{"formula": "YAg₂CuF₈", "sg": "P1̄, No. 2", "xc": "r²SCAN", "remark": "has imaginary modes; without LO-TO splitting", "top optical phonon [cm⁻¹]": 510}